[PET-MAD-S 1.6 (machine-learned potential)] ZnSnBr6 [R-3, No. 148] (remark: without LO-TO splitting): top optical phonon = 193 cm⁻¹
[PET-OMAD-S+D3(BJ) (machine-learned potential)] C4H5BrClN3 [P-1, No. 2], +1.5% biaxial strain in the (001) plane (remark: doubtful: the cell isn't fully relaxed): energy relative to the unstrained cell = 0.701 meV/atom, mean in-plane stress, positive in tension = 0.500 GPa
[DFT-PBEsol] Pb3SnSe2Te2 [P4/mmm, No. 123]: calculated band gap = 0.00 eV
[DFT-HSE06] In4Al2P5As [P3m1, No. 156], +1.6% biaxial strain in the (0001) plane, other dimensions held: mean electron mass = 0.11 electron masses
[RPA@r²SCAN] AsGaO2S [P4mm, No. 99] (remark: doubtful: it includes the strain energy of another functional's geometry): energy of formation = -1.10 eV per atom
[DFT-r2SCAN] Fe2NiSi [P4/mmm]: density = 7.349 g/cm³, mean distance to the nearest neighbour = 2.434 Å, lattice constant a = 3.443 Å, lattice constant c = 3.784 Å, mean distance from the Si site to its 12 nearest neighbours = 2.517 Å
[DFT-PBEsol] RbCuC2 [P42/mmc, No. 131]: bulk modulus = 31 GPa
[r²SCAN+D3(BJ)] C4H12F4O2Se2Sn2 [P-1, No. 2], at 8 GPa: density = 4.007 g/cm³, mean distance to the nearest neighbour = 1.398 Å, longest distance from F to its first shell of neighbours = 2.333 Å, change in volume = -23.68 %